Simulation summary

r²SCAN+U predicts that MnVO4 (space group P21) has a maximum local magnetic moment of 3.31 Bohr magnetons, a magnetization of 0.74 T and an energy of the lowest non-ferromagnetic order relative to the ferromagnetic state of 6 meV per magnetic atom. r2SCAN gives triclinic CaAlO2 (space group P-1, #2) (remark: the magnetic order is undecided) a maximum local magnetic moment of 0.03 Bohr magnetons, a magnetization of 0.01 T and a magnitude of the spin polarization at the Fermi level of 38 %. HSE06 gives h-YFeO3 (space group P6_3cm, #185) a maximum local magnetic moment of 3.90 Bohr magnetons, a magnetization of 0.00 T and an energy of the lowest non-ferromagnetic order relative to the ferromagnetic state of -123 meV per magnetic atom. Experimentally, YFeO3 (Pnma) has a saturation magnetisation of 0.011 T (300 K, weak ferromagnet, canted sublattices). r²SCAN+U gives orthorhombic MgMnScO4 (space group Imma, #74) a maximum local magnetic moment of 3.40 Bohr magnetons, a magnetization of 0.00 T and an energy of the lowest non-ferromagnetic order relative to the ferromagnetic state of -38 meV per magnetic atom. r²SCAN+rVV10 predicts that InCr2BS6 (space group C2/m) has a maximum local magnetic moment of 2.67 Bohr magnetons, a magnetization of 0.00 T and an energy of the lowest non-ferromagnetic order relative to the ferromagnetic state of -16 meV per magnetic atom. r2SCAN predicts that orthorhombic Ba3Sr6La6Al6Re4O35 (space group Immm, #71) has a maximum local magnetic moment of 1.09 Bohr magnetons and an energy of the lowest non-ferromagnetic order relative to the ferromagnetic state of -386 meV per magnetic atom. r²SCAN+rVV10 gives monoclinic FeSc2TaS6 (space group P2_1/m, #11) a maximum local magnetic moment of 3.03 Bohr magnetons, a magnetization of 0.00 T, a magnitude of the spin polarization at the Fermi level of 0.00 % and an energy of the lowest non-ferromagnetic order relative to the ferromagnetic state of -17 meV per magnetic atom. r²SCAN+U predicts that monoclinic Zn2Fe7O12 (space group Cm, #8) has a maximum local magnetic moment of 3.99 Bohr magnetons, a magnetization of 0.00 T and an energy of the lowest non-ferromagnetic order relative to the ferromagnetic state of -95 meV per magnetic atom. revTPSS predicts that hexagonal Hf2Fe3Co (space group P6_3/mmc, #194) has a maximum local magnetic moment of 1.85 Bohr magnetons, a magnetization of 0.82 T, a magnitude of the spin polarization at the Fermi level of 28 % and an energy of the lowest non-ferromagnetic order relative to the ferromagnetic state of 7 meV per magnetic atom. r2SCAN predicts that trigonal ZrCoPd2 (space group P3m1, #156) (remark: the magnetic order is undecided) has a maximum local magnetic moment of 1.20 Bohr magnetons, a magnetization of 0.00 T, a magnitude of the spin polarization at the Fermi level of 0.00 % and an energy of the lowest non-ferromagnetic order relative to the ferromagnetic state of -1 meV per magnetic atom. r²SCAN+U gives CoMoF5 (space group P-1) a maximum local magnetic moment of 2.56 Bohr magnetons, a magnetization of 0.00 T and an energy of the lowest non-ferromagnetic order relative to the ferromagnetic state of -36.1 meV per magnetic atom. PBEsol gives FePd2Be3 (space group P4/mmm) (remark: the magnetic order is undecided) a maximum local magnetic moment of 1.19 Bohr magnetons, a magnetization of 0.00 T, a magnitude of the spin polarization at the Fermi level of 0.00 % and an energy of the lowest non-ferromagnetic order relative to the ferromagnetic state of -2 meV per magnetic atom. r2SCAN gives Y2RuO6 (space group C2/c) a maximum local magnetic moment of 0.85 Bohr magnetons, a magnetization of 0.00 T and an energy of the lowest non-ferromagnetic order relative to the ferromagnetic state of -9 meV per magnetic atom. r²SCAN+rVV10 predicts that triclinic Cu4(SO4)Te (space group P1, #1) (remark: the magnetic order is undecided) has a maximum local magnetic moment of 0.74 Bohr magnetons, a magnetization of 0.00 T, a magnitude of the spin polarization at the Fermi level of 0.00 % and an energy of the lowest non-ferromagnetic order relative to the ferromagnetic state of -2 meV per magnetic atom. r²SCAN+U+rVV10 predicts that NiNbF8 (space group Cmmm) (remark: the magnetic order is undecided) has a maximum local magnetic moment of 1.03 Bohr magnetons, a magnetization of 0.00 T and an energy of the lowest non-ferromagnetic order relative to the ferromagnetic state of -1 meV per magnetic atom. r²SCAN+U+rVV10 gives BiMnF6 (space group P-1) (remark: the magnetic order is undecided) a maximum local magnetic moment of 3.32 Bohr magnetons, a magnetization of 0.43 T and an energy of the lowest non-ferromagnetic order relative to the ferromagnetic state of 0.0 meV per magnetic atom.